Computed values

dissociation of adsorbed Ru(cyclo[C(CHCH3)CHCHCHCHCH]) into Ru* and cyclo[C(CHCH3)CHCHCHCHCH]* on Ru(10-11) / rev-vdW-DF2 (remark: close to its periodic image, so may depend on the cell's size) / d(Ru–C) at the transition state for the bond being cleaved: 3.32 angstrom / imaginary frequency of the transition state (magnitude, rigid slab): 48 cm-1 / q_ads(TS), net Bader charge: -0.67 e / zero-point energy correction to the forward activation energy: -0.01 eV
normal O site near the interface of an amorphous Al2O3 film on amorphous InGaZn4O7, 3.0 Å into the amorphous Al2O3 from interface 1, total charge +1, reaction: O-H → H on another O, sought towards the channel's middle / HISS (remark: one path at one site in one model; not checked against measurements) / forward activation energy: 0.18 eV / reverse energy barrier: 1.67 eV / reaction energy ΔE_r (E_FS − E_IS): -1.49 eV
Si–N bond cleavage by H2O, aided by H2PO4⁻(aq), in the Si(NH2)2F-NHSiH3 cluster model of silicon nitride, 3 additional explicit water molecules, 1 M etchant, associative mechanism / ωB97M-V/SMD//B3LYP-D4 (remark: this method missed its lab check) / electronic energy change on forming the reactant complex from the isolated reactants: -44.0 kJ mol⁻¹ / electronic energy change from the separated reactants to the first transition state (forming the Si-O bond): -28.7 kJ mol⁻¹ / first-intermediate (adduct) electronic energy relative to the free reactants: -47.4 kJ mol⁻¹ / second-step (H transfer) transition-state electronic energy relative to the reactants at infinite separation: -42.2 kJ mol⁻¹ / electronic energy change on forming the second intermediate (an adduct) from the isolated reactants: -61.2 kJ mol⁻¹ / ΔE(TS3, H transfer) relative to isolated reactants: -59.9 kJ mol⁻¹
sapphire (Al2O3), P incorporated on the O sublattice, total magnetization (μB): 0 for q = +7, 1 for q = +6 / HSE06 (remark: it has rearranged away from the named sites; one charge is never the lowest (negative U); the same atoms are lower as another defect; an unsure charge correction; such barriers missed their lab check, and real ones can be far lower) / Marcus electron-capture barrier, q = +7: 1.26 eV / classical hole-capture energy barrier from the crossing of the configuration-coordinate curves, initial charge +6: 0.32 eV / nonradiative hole capture barrier in the Marcus approximation, charge state +6 before capture: 0.38 eV
gas-phase reaction [Ga(NMe2)]2 → 2 Ga(NMe2) / r²SCAN-D4//PBE0-D3(BJ) (remark: not checked against measurements) / 298 K dissociation enthalpy: 86.4 kJ mol⁻¹
amorphous HfO2 surface with an OH density of 6.7 nm⁻², reaction O-H* + Ru(tmm)(CO)3 → O-Ru(CO)3(tmm·H)* (Ru(tmm)(CO)3 = tricarbonyl(trimethylenemethane)ruthenium) at a full inhibitor layer of butylphosphonic acid (bound by BuPO3H2 + OH* → PC4H10O3* + H2O; 3.3 per nm²), less one molecule per cell,, 1.19 nm² of surface per supercell / r²SCAN+rVV10 (remark: not checked against measurements; from a constrained structure, not a true saddle; one patch of a glass that a learned potential made; the true top may be higher) / transition-state energy relative to the separated reactants: 0.40 eV / activation barrier from the adsorbed state: 1.18 eV / inhibitor-induced shift in transition-state energy (inhibited minus uninhibited surface, each at its best site): 0.11 eV
Si(100)-(2×1), with one H on each dimer atom, reaction Si-H* + SiMe3(OMe) → Si-SiMe3* + MeOH (ligand exchange on a hydrogen-ended surface), 1.18 nm² cell / ωB97M-V//r²SCAN+rVV10 (remark: not checked against measurements) / activation energy from the adsorbed state: 2.08 eV / transition-state energy relative to the separated reactants: 1.65 eV / reverse activation energy from the adsorbed products: 1.31 eV / energetic span of the reaction path, desorption included (largest rise from any state to a later one): 2.08 eV
gaseous WI⁻, quintet, anion of: tungsten monoiodide / PBE0-D3(BJ)//ωB97X-D3(BJ) (remark: a ground state's spin is unsure) / septet electronic energy relative to the quintet: -0.15 eV